DFT results

Al-site Bi in AlCTa2 in P63/mmc was studied in r2SCAN, where its Bi site moment, m(Bi) equals 0 μ_B, its defect relaxation volume equals 7.8 Å3, its shortest Bi-Ta interatomic distance equals 2.89 Å and its shortest Bi-Al interatomic distance equals 3.21 Å.